Task: estimate the r2SCAN+rVV10 result for an unsupported (100) nanosheet comprising 6 cationic layers of m-HfO2 (P21/c) (2 Cl in place of one O, substitution density 1 per 27 Å² on each surface) (remark: the same calculation in HSE06 missed its lab check; the k-mesh can miss a band edge).
Answer: ionization energy from the bulk VBM averaged over both surfaces 8.62 eV

Task: estimate the r2SCAN+rVV10 result for an unsupported (-111) nanosheet comprising 5 cationic layers of m-ZrO2 (P21/c) (-3% in-plane biaxial strain, unpassivated) (remark: not checked against measurements; the k-mesh can miss a band edge).
Answer: two-surface average ionization energy (IE) 7.15 eV, E_vac − E_CBM averaged over both faces 3.04 eV and calculated VBM–CBM gap (counting any surface states) 4.11 eV

Q: What does one-shot HSE06 on r2SCAN+rVV10 orbitals and geometries give for a substrate-free Hf0.5Zr0.5O2 film with a thickness of 5 cation layers, cut parallel to the (111) plane of the polar Pca21 crystal (alternating hafnium and zirconium planes, polar along c, strained +3% in both in-plane directions, both faces bare) (remark: not checked against measurements; the k-mesh can miss a band edge)?
A: The ionization energy at the positive polar face is 7.15 eV, the VBM depth below the vacuum level of the negative polar face is 7.68 eV, the electron affinity χ of the positively poled surface is 2.20 eV, the electron affinity E_vac − E_C on the side with negative bound polarization charge is 2.72 eV and the calculated VBM–CBM gap (counting any surface states) is 4.95 eV.